Simulation summary

* FrAgF$_{5}$ [C2/m, #12], (010) biaxial strain, ε = -1%: PET-MAD-S 1.6 (machine-learned potential) frequency of the lowest Γ-point optical mode (negative values denote imaginary frequencies) 39.07 cm⁻¹
* ScInS$_{2}$ [R-3m, #166]: PET-OMAD-S (machine-learned potential) frequency of the lowest Γ-point optical mode (negative values denote imaginary frequencies) 51.43 cm⁻¹
* RuCu4 [I4/mmm]: PET-MAD-S 1.6 (machine-learned potential) heat of formation 0.15 eV/atom
* ZrNbRe2 [#123], strained +1.12% in shear between [100] and [001]: HSEsol density of states N(E) averaged over approximately E$_{F}$ ± 0.2 eV 0.471 states/eV per atom, mean Fermi speed 6.326 10⁵ m/s, strain-induced change in total energy 0.533 meV per atom, shear stress 0.971 GPa